| Formula | Case | Method | Remark | Adsorption energy for molecular (undissociated) adsorption, negative if favourable [eV] |
|---|---|---|---|---|
| bare Mo(110) slab | MoCl5 adsorbed on a full inhibitor layer of methanethiol (bound by MeSH → CH3S* + ½ H2; 7.8 per nm²), less one molecule per cell,, 1.54 nm² cell | optB88-vdW//r2SCAN+rVV10 | not checked against measurements; the adsorbed precursor is ionized, so this holds only at about one per cell | -2.31 |
| amorphous SiO$_2$ with a methylated surface, used as a model of SiOCH, having 2.8 Si-CH$_3$ and 1.4 OH per square nanometer | SiH3(NSi2H6) adsorbed, 1.45 nm² cell | optB88-vdW//r2SCAN+rVV10 | not checked against measurements; one patch of a glass that a learned potential made; the slab may have a lower form | -0.77 |